oxygen-vacancy–hydrogen complex near the interface of an amorphous SiO$_2$ film on amorphous InGaZnO$_4$, d$_{int}$ = 5.6 Å (in a-SiO$_2$, from interface #1) | r2SCAN (remark: one site in one model; the passivant doesn't stay bonded at the defect; its depth differs with its charge; not checked against measurements) | binding energy E$_b$ referenced to an isolated H atom, positive for a bound state, with the defect charge unchanged at +2: 1.99 eV
gaseous Mg(OAc)2, name: bis(acetato)magnesium | ωB97M-V without VV10//ωB97X-D3(BJ) | magnitude of the dipole moment: 0.05 D
Ge–H bond oxidation by peracetic acid (PAA) in water for the Ge(GeH$_3$)$_2$(SiH$_3$)-H cluster model of SiGe, 3 extra explicit waters, c(etchant) = 1 mol/L, oxidation in one step | ωB97M-V/SMD//B3LYP-D4 (remark: this method missed its lab check; B3LYP-D4 and ωB97M-V disagree, so the saddle may be misplaced; probably too high, as this functional overestimates saddles with a long O-O bond; ωB97M-V's barriers for Ge and SiGe are far above those from measured etch rates) | maximum Gibbs energy rise from the reactants or any minimum to a later transition state at 25 °C: 121.0 kJ mol⁻¹ | log10 of the reaction rate per bond in 1/s from the Eyring equation at 25 °C with 1 M etchant: -8.4 | log k$_2$ (Eyring, per bond, k$_2$ in M⁻¹ s⁻¹, 25 °C, infinite dilution): -8.4
glassy InGaZnO$_4$, O atom (bonded to 2 Ga and 1 Zn at 1.83 to 1.99 Å), pristine structure from quench run 5 | LAK on r²SCAN geometries (remark: such values missed their lab check; a learned potential made the glass; the sign means little, as η is near 1) | nuclear quadrupole coupling constant C_Q of ¹⁷O: -5.37 MHz
antipolar orthorhombic Pbca HfO$_2$, on a (001) polar-phase template at +3% epitaxial strain, each phase in its own minimum-energy orientation | HSE06 on r²SCAN+rVV10 geometries (remark: not checked against measurements) | energy relative to the polar orthorhombic Pca2_1 film: -14.5 meV per formula unit
amorphous SiO$_2$ surface with an OH density of 4.1 nm⁻², reaction O-H* + ZnEt2 → O-ZnEt* + C2H6 (ZnEt2 = diethylzinc) at a full inhibitor layer of (dimethylamino)trimethylsilane (bound by SiMe3(NMe2) + H* → SiC3H9* + C2H7N; 2.8 per nm²), 1.45 nm² surface unit cell | HSE06-D3(BJ)//r²SCAN+rVV10 (remark: not checked against measurements; one patch of a glass that a learned potential made; the slab has a lower form) | transition-state level, with the zero of energy at the separated reactants: 0.57 eV | transition-state energy relative to the adsorbed state: 1.15 eV | reaction energy with the products still adsorbed, referenced to the separated reactants: -1.36 eV | net reaction energy with reactants and products at infinite separation: -1.11 eV
β-gallium sesquioxide, point defect $\mathrm{N_{O}}$, charge 0, spin 1/2, on the O site with 3 Ga at a mean 1.87 Å, about Cs symmetry, nucleus: Ga with 5 O at 1.95 to 2.11 Å and 1 N at 1.96 Å, 1.96 Å from the atom with the most spin | PBEsol on HSE06 geometries (remark: the isotropic part lacks core polarization) | Fermi contact term for ⁶⁹Ga: -103 MHz | ⁶⁹Ga anisotropic hyperfine parameter b (A∥ = a + 2b): 1.72 MHz
chromium–iron neutral-atom pair in isolation, pair energy minus the sum of the isolated-atom energies, lowest state found | scalar-relativistic ωB97M-V (remark: not checked against measurements) | E$_{int}$ at R = 0.5 Å: 1074.5 eV | E$_{int}$ at R = 0.6 Å: 537.2 eV | E$_{int}$ at R = 0.7 Å: 285.8 eV | E$_{int}$ at R = 0.8 Å: 161.1 eV | E$_{int}$ at R = 0.9 Å: 93.00 eV | E$_{int}$ at R = 1 Å: 53.49 eV
bare RuAl(110), intact adsorbed SiH3(NEt2), coverage 1.00 per nm² | r²SCAN on r²SCAN+rVV10 geometries (remark: at best metastable, as a reacted form is lower) | electron work function (EWF) with adsorbate: 4.09 eV
near-interface H_i at the Al$_{0.25}$Ga$_{0.75}$N(0001)/Al$_2$O$_3$ interface, z = 3.8 Å into the a-Al$_2$O$_3$ from interface 1, Al$_{0.25}$Ga$_{0.75}$N Ga face (0001) against amorphous Al$_2$O$_3$, coordination 1 O (q = +1) and 2 Al (q = -1) | HSE06 (remark: one site in one model) | integrated spin density in charge state 0: 1 μ_B | IAO charge on the hydrogen atom (q = 0): 0.00 e | largest atomic Hirshfeld spin population, on O, charge state 0: 0.30 μ_B
Zr(MeCp)2Me(OMe) adsorbed on bare Cu(111), intact molecule, surface coverage 0.67 nm^-2 | vdW-DF2 (remark: the same calculation in r2SCAN+rVV10 missed its lab check) | adsorption energy E$_{ads}$ (negative = exothermic): -0.73 eV
hydroxyl-terminated wurtzite ZnO(0001) with bridging OH at a surface density of 5.6 nm⁻², C atom (in C2F3O2; bonded to 3 F and C) of the adsorbed product of the step OH* + CF3COOH → O2CCF3* + H2O, surface coverage 0.92 nm⁻² | r²SCAN ΔSCF on r²SCAN+rVV10 geometries (remark: not checked against measurements; the slab has an unscreened polarization field; the product may have lower forms) | initial-state contribution to the C 1s core-level shift relative to C bonded to 3 F and C in gas-phase CF$_3$COOH: -1.70 eV
the reaction Rh(CH2CHCH2)2(CH2CHCH)* → Rh(CH2CHCH2)2* + CH2CHCH* on Si-terminated MnP-type RhSi(011) (axes b < a < c) | r²SCAN+rVV10//rev-vdW-DF2 (remark: the same calculation in rev-vdW-DF2 missed its lab check; the saddle has no imaginary mode on a rigid slab; the barrier may be too low, as DFT didn't follow the whole path) | barrier height from the adsorbed reactant to the transition state: 0.72 eV
wurtzite gallium mononitride, point defect $\mathrm{Ta_{Ga}}$, μ$_{tot}$(q = +2) = 0 μB, μ$_{tot}$(q = +1) = 1 μB | HSE06 | configuration-coordinate difference ΔQ between the q = +2 and q = +1 equilibrium geometries: 1.80 amu^½ Å | largest single-atom relaxation between charge states +2 and +1: 0.10 angstrom
clean Si-terminated NiSi(001) surface (MnP-type structure), slab cut with (Si) as the second layer, 0.93 Å beneath the top one, primitive surface mesh | r²SCAN + Boltzmann transport (remark: this method missed its lab check on pure metals) | fraction of drift momentum lost in surface scattering, 1 - p (0 if specular): 0.219 | ⟨Δρ·d⟩ per surface, average over current directions, thick film: 3.87 μΩ cm nm | dρ/d(1/t) per surface in the thick-film limit, J ∥ [010]: 6.01 μΩ cm nm | dρ/d(1/t) per surface in the thick-film limit, J ∥ [100]: 1.72 μΩ cm nm | unrelaxed 1 − p, with p the Fuchs specularity parameter (0 for specular reflection): 0.223 | Δρ·d per surface, thick-film limit, p = 0: 17.67 μΩ cm nm
reaction IrCp(CO)2* + O* → Ir(CO)2* + cyclo[CH(O)CHCHCHCH]* on Ir(211) | harmonic transition-state theory on optB88-vdW//rev-vdW-DF2 (remark: the same calculation in rev-vdW-DF2 missed its lab check on barriers; a pose with a barely broken bond is lower; a much lower path may exist; only an estimate, as no saddle converged) | log10 k$_{fwd}$ (s⁻¹ per site, unit coverages) at 200 °C: -13.1 | log10 k$_{fwd}$ (s⁻¹ per site, unit coverages) at 300 °C: -8.5 | log10 k$_{fwd}$ (s⁻¹ per site, unit coverages) at 400 °C: -5.3
gaseous As(iPr)Cl2, name: dichloro(isopropyl)arsine | ωB97M-V//ωB97X-D3(BJ) (remark: not checked against measurements) | adiabatic IP: 9.04 eV | AEA: 1.41 eV | anion vertical detachment energy: 3.38 eV
a-Si$_3$N$_4$ with 4.3 NH$_2$/nm² and 4.3 NH/nm², reaction N-H* + SiH3Cl → N-SiH2Cl* + H2, 1.16 nm² surface unit cell | r²SCAN+rVV10 (remark: this method missed its lab check on barriers; its edge-sharing tetrahedra may be unusually reactive; one patch of a glass that a learned potential made; other bonds change too; the slab has a lower form) | transition-state energy relative to the adsorbed state: 1.54 eV | transition-state level, with the zero of energy at the separated reactants: 0.69 eV
gas-phase reaction Al(CH3)3 + SiH(OSiH3)3 → AlH(CH3)2 + Si(CH3)(OSiH3)3, second reactant: a molecular model of a hydride; surface modeled: silica | CCSD(T)//ωB97X-D3(BJ) (remark: not checked against measurements) | molar reaction enthalpy Δ$_r$H at T = 298 K: -12.8 kJ mol⁻¹
the gas-phase ligand exchange Cu(acac)2 + AlH(CH3)2 → CuH(acac) + Al(acac)(CH3)2, acac: acetylacetonate | ωB97X-D3(BJ) | molar reaction entropy Δ$_r$S at T = 298 K and p = 1 bar: 5.5 J/(mol K) | ΔZPE of reaction: 3.9 kJ mol⁻¹
the gas-phase reaction Al(N(CH3)2)2(Me-amd) → Al(CH3NC(CH2)NCH3)(N(CH3)2) + HN(CH3)2, Me-amd: N,N'-dimethylacetamidinate | ωB97M-V//PBE0-D3(BJ) (remark: not checked against measurements) | enthalpy change for the reaction at 298 K: 222.9 kJ mol⁻¹
amorphous Al2O3 with 7.2 OH per nm², F atom (bonded to Cl, and to Al of the surface) of intact adsorbed ClF3, coverage 0.90 per nm² | HSE06 ΔSCF on r²SCAN+rVV10 geometries (remark: not checked against measurements; one small patch, and a learned potential made the glass; the surface is metastable, as it has a lower form; at best metastable, as a reacted form is lower) | F 1s BE relative to that of F bound to Cl in ClF$_3$ vapor (1.71 Å from the adjacent heavy atom): -2.58 eV
bare W(110), MoCl5 adsorbed on a full inhibitor layer of iodoethane (bound by EtI → C2H4* + I* + ½ H2; 2.7 per nm²), 1.48 nm² cell | transition-state theory on r²SCAN+rVV10 (remark: not checked against measurements; it binds more strongly between the inhibitors; the adsorbed precursor is ionized, so this holds only at about one per cell; with estimated vibrations) | k$_B$ T² d ln k$_{des}$/dT for molecular desorption at 400 °C: 1.62 eV | log10 of the pre-exponential for desorption of the adsorbed molecule without reaction, in s⁻¹, at 400 °C: 16.8 | log10 k$_{des}$ (k$_{des}$ in s⁻¹) for desorption of the intact molecule at 250 °C: 1.2 | log10 k$_{des}$ (k$_{des}$ in s⁻¹) for desorption of the intact molecule at 400 °C: 4.7 | log10 k$_{des}$ (k$_{des}$ in s⁻¹) for desorption of the intact molecule at 550 °C: 6.9
one W atom filling a single Si vacancy 0.4 Å beneath the Sc-terminated (010) facet of ScSi, axes c < a < b | BEEF-vdW on rescaled rev-vdW-DF2 geometries (remark: the same calculation in rev-vdW-DF2 missed its lab check on pure metals; reference state: run without spin, though it may be magnetic) | impurity segregation energy, E(this site) − E(same site type 5.4 Å deep): -0.12 eV